* monoclinic BrGd3S8Si2 (No. 15): r2SCAN electric field gradient V_zz at Si -1.03 ×10²¹ V/m², electric field gradient asymmetry η at the silicon nucleus 0.02, electric field gradient V_zz at Br -13.0 ×10²¹ V/m², electric field gradient asymmetry η at the bromine nucleus 0.10, absolute value of the nuclear quadrupole coupling constant of bromine 97.0 MHz, highest Br NQR frequency 48.6 MHz
* MgCuAl2 (Cmcm): r2SCAN electric field gradient V_zz at Mg 1.49 ×10²¹ V/m², electric field gradient asymmetry η at the magnesium nucleus 0.96, absolute value of the nuclear quadrupole coupling constant of magnesium 7.15 MHz, highest Mg NQR frequency 1.90 MHz, electric field gradient V_zz at Cu -0.89 ×10²¹ V/m², electric field gradient asymmetry η at the copper nucleus 0.49